First-principles data

Compound & Symmetry & Case & Theory & Remark & Result \\
\hline
Rh$_2$Si & Pnma, no. 62 & vacancy-mediated Si self-diffusion jump, jump distance 3.5 Å, fractional displacement (0.45, -0.5, 0.21) & RPBE & not checked against measurements & migration energy E$_m$ 2.87 eV \\
amorphous In-Ga-Zn oxide (In:Ga:Zn = 3:1:2) & - & O atom (neighbours Ga at 1.88 Å (which has 4 O), Zn at 1.90 Å (4 O), Zn at 1.95 Å (4 O), Zn at 2.10 Å (4 O)), defect-free, quenched sample 4, 1 eV broadening, energy scale calibrated to ZnO's measured peak & r2SCAN with half a core hole & not checked against measurements; a learned potential made the glass & O K-edge absorption cross section at the 1st of 2 peaks 1.51 Mb; O K-edge XAS intensity at the top of peak 2 of 2 (as a cross section) 0.48 Mb \\
(O$_2$)_i in amorphous In–Ga–Zn–O (In:Ga:Zn = 5:1:3) & - & at a site beside a void where it rests at charge -1 as a superoxide ion, with O bonded to In at 2.46 Å, and O bonded to Zn at 2.09 Å, Zn at 2.16 Å, Fermi level at the conduction band minimum, against O2 gas & DFT (r2SCAN) & a learned potential made the glass; not checked against measurements, and a related check on crystals missed; without dispersion; one site in one model & defect formation energy, q = -1 0.18 eV; defect formation energy, q = -2 0.11 eV \\
Al,Sc-codoped polar orthorhombic (Pca2_1) ZrO$_2$ with Al on 3.12% and Sc on 3.12% of the cation sites and compensating vacancies on 1.56% of the O sites & - & cell relaxed to zero stress, single Zr$_{30}$AlScO$_{63}$ SQS, all units switched together via the tetragonal structure & HSE06 on r2SCAN+rVV10 geometries & not checked against measurements & ΔE$_{sw}$ (switching barrier) 37.7 meV per formula unit \\